Simulation summary

- MgZnO2 (Pmc21) with Nb replacing 6.25% of the Zn atoms, i.e. 1.3×10²¹ Nb atoms per cm³, ordered alloy, neutral dopants in a periodic supercell, undoped r2SCAN lattice parameters, without SOC: LAK on r²SCAN geometries (remark: not checked against measurements) mean energy of the lowest majority-spin Nb d level in the conduction band above the valence band edge 2.98 eV, Ed,min − EV for the lowest majority-spin Nb d level in the conduction band 2.97 eV, top of the lowest majority-spin Nb d level in the conduction band above the valence band edge 2.99 eV, occupancy of the lowest majority-spin Nb d level in the conduction band 100 %, localization on Nb of the lowest majority-spin Nb d level in the CB 81 %
- MgZnO2 (Pmc21) with Nb replacing 12.5% of the Zn atoms, i.e. 2.6×10²¹ Nb atoms per cm³, ordered alloy, neutral dopant supercell, cell not relaxed after doping (undoped r2SCAN lattice), m site, no spin-orbit: HSE06 on r²SCAN geometries (remark: not checked against measurements; the host is distorted throughout the cell; another form is close in energy, and other methods may prefer it) mean energy of the lowest majority-spin Nb d level in the conduction band above the valence band edge 5.81 eV, Ed,min − EV for the lowest majority-spin Nb d level in the conduction band 5.24 eV, top of the lowest majority-spin Nb d level in the conduction band above the valence band edge 6.08 eV, occupancy of the lowest majority-spin Nb d level in the conduction band 0.0 %, localization on Nb of the lowest majority-spin Nb d level in the CB 61 %